formula	space group	method	CIELAB lightness	colour parameter a*	CIE b*	C* (CIELAB color)
PtTi2Se6	C2/m	r2SCAN+rVV10	67	1	-1	2
Zr3NbN4	R-3m	r²SCAN	94	1	7	7
NbRh2Pt6	P42/mnm	r²SCAN	84	1	-4	4
Ba2Ag5Ga3	P-4m2	r²SCAN	85	0.00	5	5
Mg3CuAg4	I4/mmm	r²SCAN	85	15	-2	15
Ca3Bi4	Cmcm	r2SCAN+rVV10	77	-2	2	3
Zr4Pd2N	Fd-3m	r²SCAN	72	8	3	8
Th2Hg	I4/mcm	r²SCAN	89	0.00	2	2
Ni2In-type EuH2	-	r²SCAN	49	4	15	15
CaRhIr2Ga4	R-3m	r²SCAN	79	-4	8	9
CeMg2P2	P-3m1	r²SCAN	54	0.00	-15	15
Co2PdTe4	Fd-3m	r²SCAN	75	0.00	1	1
Y5Ru3	I4/mcm	r²SCAN	79	2	-4	5
Ru2TiSn	P4/mmm	r²SCAN	78	-2	-1	2
MgGa12Al7	R-3	r²SCAN	95	0.00	0.00	0.00
C14 Laves phase PrMn2	-	r²SCAN	81	2	4	4